Calculated properties

With PW6B95-D3(BJ)//ωB97X-D3(BJ), we obtain for the homogeneous gas-phase ligand metathesis Ta(CH3O)5 + SiH3N(CH3)2 → Ta(N(CH3)2)(CH3O)4 + SiH3OCH3 (remark: not checked against measurements) a molar reaction enthalpy Δ_rH at T = 298 K of 6.4 kJ mol⁻¹. Calculations on RuF5 + Al(C2H5)3 → Ru(C2H5)F4 + Al(C2H5)2F (gas-phase ligand exchange) with PW6B95-D3(BJ)//ωB97X-D3(BJ) (remark: not checked against measurements) yield a molar reaction enthalpy Δ_rH at T = 298 K of -331.9 kJ mol⁻¹. With CCSD(T)//ωB97X-D3(BJ), we obtain for the gas-phase insertion SiH2I2 + GeH2 → GeH2ISiH2I a molar reaction enthalpy Δ_rH at T = 298 K of -186.0 kJ mol⁻¹. With PW6B95-D3(BJ)//ωB97X-D3(BJ), we obtain for the gas-phase abstraction Ta((CH3)3CN)(N(CH3)2)3 + CH3 → Ta((CH3)3CN)(CH3NCH2)(N(CH3)2)2 + CH4 (remark: the same calculation in ωB97M-V missed its lab check on transition metals' reaction enthalpies) a molar reaction enthalpy Δ_rH at T = 298 K of -71.9 kJ mol⁻¹. Calculations on the protolysis reaction InCl3(g) + CH3CH(CH3)OH(g) → In(CH3CH(CH3)O)Cl2(g) + HCl(g) with r²SCAN-D4//ωB97X-D3(BJ) yield a molar reaction enthalpy Δ_rH at T = 298 K of 69.6 kJ mol⁻¹. Calculations on the gas-phase formation of Zr(OH)4 and HCl from Zr(OH)3Cl and H2O by protonolysis with ωB97M-V//ωB97X-D3(BJ) (remark: this method missed its lab check on transition metals' reaction enthalpies) yield a molar reaction enthalpy Δ_rH at T = 298 K of 38.0 kJ mol⁻¹, a Gibbs free energy change for the reaction at 100 °C and 1 bar of 34.4 kJ mol⁻¹, a Gibbs free energy change for the reaction at 200 °C and 1 bar of 33.8 kJ mol⁻¹, a Gibbs free energy change for the reaction at 300 °C and 1 bar of 33.3 kJ mol⁻¹ and a Gibbs free energy change for the reaction at 400 °C and 1 bar of 32.6 kJ mol⁻¹. Calculations on the insertion channel of the gas-phase SiF2 + HfI4 reaction leading to Hf(SiF2I)I3 with PW6B95-D3(BJ)//ωB97X-D3(BJ) (remark: the same calculation in ωB97M-V missed its lab check on transition metals' reaction enthalpies; the bond is only partly broken in the product) yield a molar reaction enthalpy Δ_rH at T = 298 K of -47.6 kJ mol⁻¹. Calculations on InF3 + SiH2Cl2 → InHF2 + SiHCl2F (gas-phase ligand exchange) with CCSD(T)//ωB97X-D3(BJ) (remark: not checked against measurements) yield a molar reaction enthalpy Δ_rH at T = 298 K of -127.0 kJ mol⁻¹. With ωB97M-V//ωB97X-D3(BJ), we obtain for the gas-phase formation of Ta(NH2NH)(CH3)2Cl2 and CH4 from Ta(CH3)3Cl2 and N2H4 by protonolysis (remark: this method missed its lab check on transition metals' reaction enthalpies) a molar reaction enthalpy Δ_rH at T = 298 K of -156.6 kJ mol⁻¹, a Gibbs free energy change for the reaction at 100 °C and 1 bar of -144.0 kJ mol⁻¹, a Gibbs free energy change for the reaction at 200 °C and 1 bar of -141.4 kJ mol⁻¹, a Gibbs free energy change for the reaction at 300 °C and 1 bar of -138.9 kJ mol⁻¹ and a Gibbs free energy change for the reaction at 400 °C and 1 bar of -136.5 kJ mol⁻¹. Calculations on the gas-phase oxidative addition MoHCp(CO)2 + CH3OH → MoH2(CH3O)Cp(CO)2 with PBE0-D3(BJ)//ωB97X-D3(BJ) (remark: the same calculation in ωB97M-V missed its lab check on transition metals' reaction enthalpies; a species has a lower, rearranged form) yield a molar reaction enthalpy Δ_rH at T = 298 K of -41.1 kJ mol⁻¹. With ωB97M-V//ωB97X-D3(BJ), we obtain for the gas-phase reaction CoCp(CO)2 + SiH(OSiH3)3 → CoH(CO)2 + Si(OSiH3)3(cyclo[CHCHCHCHCH]) (second reactant: a molecular model of a hydride; surface modeled: silica) (remark: not checked against measurements) a molar reaction enthalpy Δ_rH at T = 298 K of 163.8 kJ mol⁻¹, a Gibbs free energy change for the reaction at 100 °C and 1 bar of 151.3 kJ mol⁻¹, a Gibbs free energy change for the reaction at 200 °C and 1 bar of 147.3 kJ mol⁻¹, a Gibbs free energy change for the reaction at 300 °C and 1 bar of 143.2 kJ mol⁻¹ and a Gibbs free energy change for the reaction at 400 °C and 1 bar of 138.8 kJ mol⁻¹. With PW6B95-D3(BJ)//ωB97X-D3(BJ), we obtain for the gas-phase ligand exchange Ta((CH3)3CN)(N(CH3)2)3 + SiH2Cl2 → Ta((CH3)3CN)(N(CH3)2)2Cl + SiH2ClN(CH3)2 (remark: not checked against measurements) a molar reaction enthalpy Δ_rH at T = 298 K of -71.5 kJ mol⁻¹. Calculations on the gas-phase protolysis Sn(CH3)2I2 + HI → Sn(CH3)I3 + CH4 with PBE0-D3(BJ)//ωB97X-D3(BJ) yield a molar reaction enthalpy Δ_rH at T = 298 K of -117.9 kJ mol⁻¹. Calculations on GaF3 + SiH(CH3)3 → GaHF2 + SiF(CH3)3 (gas-phase ligand exchange) with r²SCAN-D4//ωB97X-D3(BJ) (remark: not checked against measurements) yield a molar reaction enthalpy Δ_rH at T = 298 K of -102.2 kJ mol⁻¹. With PBE0-D3(BJ)//ωB97X-D3(BJ), we obtain for the gas-phase reaction Hf(N(CH3)2)4 + Si2H6 → HfH(N(CH3)2)3 + CH3N(CH3)SiH2SiH3 (remark: not checked against measurements) a molar reaction enthalpy Δ_rH at T = 298 K of 55.1 kJ mol⁻¹. With PBE0-D3(BJ)//ωB97X-D3(BJ), we obtain for Sn(CH3)4 + AlCl3 → Sn(CH3)3Cl + Al(CH3)Cl2 (gas-phase ligand exchange) (remark: not checked against measurements) a molar reaction enthalpy Δ_rH at T = 298 K of 5.5 kJ mol⁻¹. With PW6B95-D3(BJ)//ωB97X-D3(BJ), we obtain for the gas-phase formation of SnH2(CH3)2 and CH4 from SnH(CH3)3 and H2 by protonolysis a molar reaction enthalpy Δ_rH at T = 298 K of -35.8 kJ mol⁻¹. With r²SCAN-D4//ωB97X-D3(BJ), we obtain for the gas-phase protolysis MoBr4 + CH3CH(CH3)OH → Mo(CH3CH(CH3)O)Br3 + HBr (remark: the same calculation in ωB97M-V missed its lab check on transition metals' reaction enthalpies) a molar reaction enthalpy Δ_rH at T = 298 K of 10.8 kJ mol⁻¹. Calculations on SiH2ClCH3 + BH3 → SiH3Cl + BH2CH3 (gas-phase ligand exchange) with PW6B95-D3(BJ)//ωB97X-D3(BJ) (remark: not checked against measurements) yield a molar reaction enthalpy Δ_rH at T = 298 K of -5.9 kJ mol⁻¹. With ωB97M-V//ωB97X-D3(BJ), we obtain for the gas-phase oxidative addition Ir(hfac)(CO) + CH4 -> IrH(hfac)(CH3)(CO) (hfac = hexafluoroacetylacetonate) (hfac: hexafluoroacetylacetonate) (remark: this method missed its lab check on transition metals' reaction enthalpies) a molar reaction enthalpy Δ_rH at T = 298 K of -126.5 kJ mol⁻¹, a Gibbs free energy change for the reaction at 100 °C and 1 bar of -76.4 kJ mol⁻¹, a Gibbs free energy change for the reaction at 200 °C and 1 bar of -62.8 kJ mol⁻¹, a Gibbs free energy change for the reaction at 300 °C and 1 bar of -49.4 kJ mol⁻¹ and a Gibbs free energy change for the reaction at 400 °C and 1 bar of -36.2 kJ mol⁻¹. Calculations on the gas-phase protolysis Pt(CH3)2(cod) + H2O2 → Pt(CH3)(OOH)(cod) + CH4 (cod: 1,5-cyclooctadiene) with ωB97M-V//ωB97X-D3(BJ) (remark: this method missed its lab check on transition metals' reaction enthalpies) yield a molar reaction enthalpy Δ_rH at T = 298 K of -49.5 kJ mol⁻¹, a Gibbs free energy change for the reaction at 100 °C and 1 bar of -41.0 kJ mol⁻¹, a Gibbs free energy change for the reaction at 200 °C and 1 bar of -38.6 kJ mol⁻¹, a Gibbs free energy change for the reaction at 300 °C and 1 bar of -36.0 kJ mol⁻¹ and a Gibbs free energy change for the reaction at 400 °C and 1 bar of -33.5 kJ mol⁻¹. With r²SCAN-D4//ωB97X-D3(BJ), we obtain for the gas-phase formation of Ru(NH2)2F3 and HF from Ru(NH2)F4 and NH3 by protonolysis (remark: the same calculation in ωB97M-V missed its lab check on transition metals' reaction enthalpies) a molar reaction enthalpy Δ_rH at T = 298 K of -52.3 kJ mol⁻¹. Calculations on the gas-phase formation of NbBrF4 and HF from NbF5 and HBr by protonolysis with r²SCAN-D4//ωB97X-D3(BJ) (remark: the same calculation in ωB97M-V missed its lab check on transition metals' reaction enthalpies) yield a molar reaction enthalpy Δ_rH at T = 298 K of 32.8 kJ mol⁻¹. With PW6B95-D3(BJ)//ωB97X-D3(BJ), we obtain for the gas-phase silylation SiH3N(CH3)2 + Si2Cl6 → SiH3SiCl3 + SiCl3N(CH3)2 (remark: not checked against measurements) a molar reaction enthalpy Δ_rH at T = 298 K of -35.1 kJ mol⁻¹. With ωB97M-V//ωB97X-D3(BJ), we obtain for the gas-phase protolysis MoO2(OH)Br + H2O → MoO2(OH)2 + HBr (remark: this method missed its lab check on transition metals' reaction enthalpies) a molar reaction enthalpy Δ_rH at T = 298 K of 25.3 kJ mol⁻¹, a Gibbs free energy change for the reaction at 100 °C and 1 bar of 28.9 kJ mol⁻¹, a Gibbs free energy change for the reaction at 200 °C and 1 bar of 29.7 kJ mol⁻¹, a Gibbs free energy change for the reaction at 300 °C and 1 bar of 30.3 kJ mol⁻¹ and a Gibbs free energy change for the reaction at 400 °C and 1 bar of 30.7 kJ mol⁻¹. With PW6B95-D3(BJ)//ωB97X-D3(BJ), we obtain for the gas-phase protolysis SiF4 + (CH3)2NNH2 → SiF3NHN(CH3)2 + HF a molar reaction enthalpy Δ_rH at T = 298 K of 64.6 kJ mol⁻¹. Calculations on the gas-phase silylation Ir(acac)(CO)2 + Si2Cl6 → Ir(SiCl3)(CO)2 + SiCl3OC(CH3)(CHC(CH3)(O)) (acac: acetylacetonate) with PBE0-D3(BJ)//ωB97X-D3(BJ) (remark: not checked against measurements; an atom bridges the metal and another atom in the product) yield a molar reaction enthalpy Δ_rH at T = 298 K of 45.2 kJ mol⁻¹. Calculations on SiHCl3 + Ga(CH3)3 → SiCl3CH3 + GaH(CH3)2 (gas-phase ligand exchange) with ωB97M-V//ωB97X-D3(BJ) (remark: not checked against measurements) yield a molar reaction enthalpy Δ_rH at T = 298 K of -32.1 kJ mol⁻¹, a Gibbs free energy change for the reaction at 100 °C and 1 bar of -30.8 kJ mol⁻¹, a Gibbs free energy change for the reaction at 200 °C and 1 bar of -31.0 kJ mol⁻¹, a Gibbs free energy change for the reaction at 300 °C and 1 bar of -31.3 kJ mol⁻¹ and a Gibbs free energy change for the reaction at 400 °C and 1 bar of -31.6 kJ mol⁻¹. Calculations on NbH2Cl3 + BH3 → NbH3Cl2 + BH2Cl (gas-phase ligand exchange) with PW6B95-D3(BJ)//ωB97X-D3(BJ) (remark: not checked against measurements) yield a molar reaction enthalpy Δ_rH at T = 298 K of 30.6 kJ mol⁻¹. With PW6B95-D3(BJ)//ωB97X-D3(BJ), we obtain for the gas-phase protolysis Mo((CH3)3CN)2Cl2 + HI → Mo((CH3)3CN)2ClI + HCl (remark: the same calculation in ωB97M-V missed its lab check on transition metals' reaction enthalpies) a molar reaction enthalpy Δ_rH at T = 298 K of -9.3 kJ mol⁻¹. With PBE0-D3(BJ)//ωB97X-D3(BJ), we obtain for the gas-phase formation of HfH4 and CH3OH from HfH3(CH3O) and H2 by protonolysis (remark: the same calculation in ωB97M-V missed its lab check on transition metals' reaction enthalpies) a molar reaction enthalpy Δ_rH at T = 298 K of 211.1 kJ mol⁻¹. Calculations on the gas-phase formation of Sn(OOH)Cl and HCl from SnCl2 and H2O2 by protonolysis with r²SCAN-D4//ωB97X-D3(BJ) yield a molar reaction enthalpy Δ_rH at T = 298 K of 41.4 kJ mol⁻¹.